compound; space group; system; method; remark; result
Au1 Co1 Sn4; -; (101̄0)-oriented film, approximately 8 Å thick, {211} in cubic notation, with antimony replacing the outermost tin; HSE06 hybrid DFT; doubtful: a label or description may not fit the structure that was computed; density of states within about 0.2 eV of the Fermi level 0.365 states/eV per atom
rhombohedral Br6 Mn1 Na2 Pb1; R3; iodine-on-bromine substitution (site 1 of 2), 1/18 substitution; r2SCAN meta-GGA; -; "net spin moment of the cell 15 μB; largest spin moment on one atom 4.613 μB"
orthorhombic Mg1 N2 Zr1; Pnma; (0 0 1) surface plane, thickness t = 11.1 Å; optB86b-vdW; -; ionization potential 3.82 eV
orthorhombic O1 Sn1; P2₁2₁2₁; (0 1 0) surface plane, thickness t = 13.6 Å; r2SCAN meta-GGA; -; surface energy 0.54 J/m2
trigonal Hg1 Mg2 S4 Zn1; P3m1; (112̄0) surface plane, thickness t = 6.0 Å; PBEsol+D3(BJ); -; electron affinity 3.48 eV
tetragonal Mn1 Mo1 V2; P4/mmm; neutral vacant molybdenum site, periodic cell with 32 atoms; HSE06 hybrid DFT; -; density of states within about 0.4 eV of the Fermi level 0.521 states/eV per atom
tetragonal Al5 Co3 Ru2; P4/mmm; (1 1 0) surface plane, thickness t = 8.2 Å; r2SCAN+rVV10; -; density of states within about 0.2 eV of the Fermi level 0.664 states/eV per atom
tetragonal Fe8 Ga1; I4/mmm; (1 1 0) surface plane, thickness t = 11.9 Å; BEEF-vdW; -; "density of states within about 0.2 eV of the Fermi level 1.072 states/eV per atom; spin polarisation near the Fermi level -51.89 %; largest spin moment on one atom 2.664 μB"
orthorhombic As1 Ga2 In2 Sb3; Amm2; neutral vacant arsenic site, periodic cell with 32 atoms; DFT-LDA; -; computed gap between filled and empty levels 0.000 eV
Ti2Rh3Cu; P-3m1; (10-10) surface, 3.7 Å film; HSE06 hybrid DFT; -; work function 4.13 eV
AuCoS2; P2/c; Ag substituting for Au, 1 in 8; DFT (PBEsol); -; computed gap between filled and empty levels 0.000 eV
tetragonal Br1 I4 Na5; I4/mmm; (1 1 0) surface plane, thickness t = 12.7 Å; DFT (PBEsol); -; ionization potential 6.01 eV
monoclinic As2 O8 Sr1 Zr1; C2/m; silicon-on-arsenic substitution, 1/6 substitution; HSE06 hybrid DFT; -; "computed widest gap near the Fermi level 3.362 eV; computed gap between filled and empty levels 2.385 eV; net spin moment of the cell 1 μB; largest spin moment on one atom 0.725 μB"
orthorhombic Al3 Rh1; Pnma; -; DFT (PBEsol); -; "density 4.892 g/cm³; mean distance to the nearest neighbour 2.517 Å; lattice constant a 7.009 Å; lattice constant b 7.610 Å; lattice constant c 4.680 Å; mean distance from Al to its 12 nearest neighbours 2.849 Å"
tetragonal K1 Li1 S1; P4/nmm; (1 0 0) surface plane, thickness t = 17.1 Å; HISS; -; electron affinity 1.22 eV
U2N2Te; I4/mmm; (101) surface, 3.7 Å film; DFT (PBEsol); -; work function 2.50 eV